A H–Mg defect pair (H_{i}–Mg_{Ga}) in beta-gallia (charge 0, on the Ga site with 6 O at 1.94 to 2.07 Å) was studied in DFT-r2SCAN (remark: such values missed their lab check), where its initial-state ΔBE(O 1s) vs. defect-free crystal (single atom at r = 0.9 Å from defect center) equals 1.46 eV, its initial-state ΔBE(O 1s) vs. defect-free crystal (single atom at r = 2.1 Å from defect center) equals -0.47 eV, its initial-state ΔBE(O 1s) vs. defect-free crystal (single atom at r = 2.4 Å from defect center) equals -0.22 eV, its initial-state ΔBE(O 1s) vs. defect-free crystal (single atom at r = 2.6 Å from defect center) equals -0.71 eV, its initial-state ΔE_B(O 1s), defective minus perfect crystal, for a single atom 2.8 Å from the defect centre (lower signed value of 2 site types there) equals -0.60 eV and its initial-state ΔE_B(O 1s) w.r.t. perfect crystal (avg. of 2 atoms at r = 2.8 Å from defect center, higher-valued of 2 site types at this r) equals 0.04 eV.

Mo on Zr's site in monoclinic ZrO2 (P21/c) (charge +2) was studied in DFT-r2SCAN (remark: such values missed their lab check), where its initial-state ΔBE(O 1s) vs. defect-free crystal (single atom at r = 2.3 Å from defect center) equals 0.36 eV, its initial-state ΔBE(O 1s) vs. defect-free crystal (single atom at r = 3.7 Å from defect center) equals 0.31 eV and its initial-state ΔBE(O 1s) vs. defect-free crystal (single atom at r = 4.4 Å from defect center) equals 0.49 eV.

A tin–oxygen divacancy (V_{Sn}–V_{O}) in tetragonal rutile tin(IV) oxide (charge -2) was studied in DFT-r2SCAN (remark: such values missed their lab check), where its mean initial-state O 1s binding energy shift of 2 atoms at 3.7 Å from the defect centre, relative to the pristine crystal equals -0.01 eV, its initial-state ΔBE(O 1s) vs. defect-free crystal (single atom at r = 3.8 Å from defect center) equals -0.61 eV and its initial-state ΔBE(O 1s) vs. defect-free crystal (single atom at r = 4.0 Å from defect center) equals -0.36 eV.

A Zr–C defect pair (Zr_{Si}–C_{O}) in α-quartz silicon(IV) oxide (P3_221) (charge +2) was studied in DFT-r2SCAN (remark: such values missed their lab check), where its initial-state ΔBE(O 1s) vs. defect-free crystal (single atom at r = 3.9 Å from defect center) equals 1.59 eV, its initial-state ΔBE(Si 2p) vs. defect-free crystal (single atom at r = 4.2 Å from defect center) equals 2.30 eV and its initial-state ΔBE(Si 2p) vs. defect-free crystal (single atom at r = 4.3 Å from defect center) equals 2.02 eV.